Simulation summary

crystal, system, functional, remark, result
bare C54-phase TiSi2(001), "O atom (bonded to Mo, and to Ti of the surface) of intact adsorbed MoOCl4, adsorbate coverage of 0.64 per nm²", RPBE ΔSCF on r²SCAN+rVV10 geometries, "not checked against measurements; the thin slab distorts; the surface is metastable, as it has a lower form; partly dissociated, with a bond stretched by over 18%; at best metastable, as a reacted form is lower", "core-level O 1s binding-energy shift (relative to O bonded to Mo in gaseous MoOCl4, after adding the adsorbate-free surface's work function) -5.90 eV"
polar orthorhombic (Pca21) Hf0.5Zr0.5O2 with Y on 12.5% of the cation sites and F on 6.25% of the anion sites, "zero stress, single Hf14Zr14Y4O60F4 SQS, homogeneous polarization switching via the tetragonal phase", PBEsol, the same calculation in r2SCAN+rVV10 missed its lab check; the tetragonal structure is distorted; real films switch at far lower fields, intrinsic coercive field from the path's steepest slope (forward) 10.7 MV/cm; intrinsic coercive field from the path's steepest slope (backward) 11.3 MV/cm